DFT results

Formula	Space group	Case	Functional	Bulk elastic modulus [GPa]
tetragonal Ir8Si	#139	with the lattice vectors of Ni8Si	r²SCAN	1217